First-principles data

Crystal & Case & Method & Remark & Length of the shortest adsorbate-to-surface O-Ta bond [Å] & Largest Δd(C-O) on adsorption [Å] & Largest Δd(C-H) on adsorption [Å] & Largest Δd(O-H) on adsorption [Å] \\
\hline
EtOH adsorbed on amorphous Ta2O5 with 4.7 OH per nm² & undissociated, 0.79 molecules/nm² & r2SCAN+rVV10 & one small patch, and a learned potential made the glass; the surface is metastable, as it has a lower form & 2.25 & 0.032 & -0.012 & 0.011 \\